PBEsol on r2SCAN geometries gives substitutional sodium on an ruthenium site in a-Ru50Ta50 (avg. over sites) (remark: the same calculation in r2SCAN missed its lab check; a learned potential made the glass; only 1 site gave a value; sites were chosen for an easy hop of the host's atom) an activation energy of the vacancy hop relative to Ru's own (barrier difference less binding) of -1.28 eV.
r2SCAN gives substitutional copper on an ruthenium site in a-Ru80P20 (avg. over sites) (remark: this method missed its lab check; a learned potential made the glass; sites were chosen for an easy hop of the host's atom) an activation energy of the vacancy hop relative to Ru's own (barrier difference less binding) of -0.56 eV.
PBEsol on r2SCAN geometries predicts that substitutional rhodium on an ruthenium site in a-Ru50Ti50 (avg. over sites) (remark: the same calculation in r2SCAN missed its lab check; a learned potential made the glass; sites were chosen for an easy hop of the host's atom) has an activation energy of the vacancy hop relative to Ru's own (barrier difference less binding) of -0.23 eV.
r2SCAN gives substitutional silver on an ruthenium site in a-Ru50Ta50 (avg. over sites) (remark: this method missed its lab check; a learned potential made the glass; only 1 site gave a value; sites were chosen for an easy hop of the host's atom) an activation energy of the vacancy hop relative to Ru's own (barrier difference less binding) of -0.67 eV.
RPBE on r2SCAN geometries predicts that substitutional boron on an ruthenium site in a-Ru50Ta50 (avg. over sites) (remark: the same calculation in r2SCAN missed its lab check; a learned potential made the glass; some hops differ from the host atom's; only 2 sites gave a value; sites were chosen for an easy hop of the host's atom) has an activation energy of the vacancy hop relative to Ru's own (barrier difference less binding) of 0.38 eV.
PBEsol on r2SCAN geometries predicts that Cu on Ru's site in amorphous Ru72B28 (mean over sites) (remark: the same calculation in r2SCAN missed its lab check; a learned potential made the glass; some hops differ from the host atom's; sites were chosen for an easy hop of the host's atom) has an activation energy of the vacancy hop relative to Ru's own (barrier difference less binding) of -0.40 eV.
r2SCAN predicts that Y on Ru's site in amorphous Ru50Ta50 (mean over sites) (remark: this method missed its lab check; a learned potential made the glass; some hops end in hardly any well; only 2 sites gave a value; sites were chosen for an easy hop of the host's atom) has an activation energy of the vacancy hop relative to Ru's own (barrier difference less binding) of -1.63 eV.
PBEsol on r2SCAN geometries predicts that substitutional hafnium on an ruthenium site in a-Ru50Ta50 (avg. over sites) (remark: the same calculation in r2SCAN missed its lab check; a learned potential made the glass; only 2 sites gave a value; sites were chosen for an easy hop of the host's atom) has an activation energy of the vacancy hop relative to Ru's own (barrier difference less binding) of -0.81 eV.
PBEsol on r2SCAN geometries predicts that substitutional lithium on an ruthenium site in a-Ru50Ta50 (avg. over sites) (remark: the same calculation in r2SCAN missed its lab check; a learned potential made the glass; only 1 site gave a value; sites were chosen for an easy hop of the host's atom) has an activation energy of the vacancy hop relative to Ru's own (barrier difference less binding) of -0.51 eV.
r2SCAN predicts that substitutional germanium on an ruthenium site in a-Ru50Ta50 (avg. over sites) (remark: this method missed its lab check; a learned potential made the glass; only 1 site gave a value; sites were chosen for an easy hop of the host's atom) has an activation energy of the vacancy hop relative to Ru's own (barrier difference less binding) of -0.35 eV.
r2SCAN gives Cu on Ru's site in amorphous Ru70Ta30 (mean over sites) (remark: this method missed its lab check; a learned potential made the glass; sites were chosen for an easy hop of the host's atom) an activation energy of the vacancy hop relative to Ru's own (barrier difference less binding) of -0.24 eV.
r2SCAN predicts that In on Ru's site in amorphous Ru50Ta50 (mean over sites) (remark: this method missed its lab check; a learned potential made the glass; only 1 site gave a value; sites were chosen for an easy hop of the host's atom) has an activation energy of the vacancy hop relative to Ru's own (barrier difference less binding) of -0.82 eV.
PBEsol on r2SCAN geometries gives substitutional aluminum on an ruthenium site in a-Ru50Ti50 (avg. over sites) (remark: the same calculation in r2SCAN missed its lab check; a learned potential made the glass; sites were chosen for an easy hop of the host's atom) an activation energy of the vacancy hop relative to Ru's own (barrier difference less binding) of -0.16 eV.
r2SCAN predicts that substitutional copper on an ruthenium site in a-Ru50Ta50 (avg. over sites) (remark: this method missed its lab check; a learned potential made the glass; only 2 sites gave a value; sites were chosen for an easy hop of the host's atom) has an activation energy of the vacancy hop relative to Ru's own (barrier difference less binding) of 0.10 eV.
r2SCAN predicts that substitutional silver on an ruthenium site in a-Ru70Ta30 (avg. over sites) (remark: this method missed its lab check; a learned potential made the glass; only 2 sites gave a value; sites were chosen for an easy hop of the host's atom) has an activation energy of the vacancy hop relative to Ru's own (barrier difference less binding) of -0.67 eV.
RPBE on r2SCAN geometries predicts that Ir on Ru's site in amorphous Ru50Ta50 (mean over sites) (remark: the same calculation in r2SCAN missed its lab check; a learned potential made the glass; only 2 sites gave a value; sites were chosen for an easy hop of the host's atom) has an activation energy of the vacancy hop relative to Ru's own (barrier difference less binding) of 0.15 eV.